PBEsol ΔSCF on r²SCAN+rVV10 geometries predicts that a surface Zn atom (bonded to 4 O, and to O of the adsorbate; 1.1 Å below the adsorbate-free surface's top heavy atom; one of 2 alike) beside the adsorbed product of the step OH* + MeOH → OMe* + H2O on hydroxylated wurtzite ZnO(0001), with 5.6 bridging OH per nm² (coverage 0.92 per nm²) (remark: the slab has an unscreened polarization field; the slab's own field lowers the top's lines by roughly 0.2 eV against the substrate's; its calibration, in a metal, may not carry over; the product may have lower forms) has a Zn 2p3/2 binding energy (referenced to the vacuum level of the adsorbate-free surface, calibrated to one measured line) of 1024.39 eV.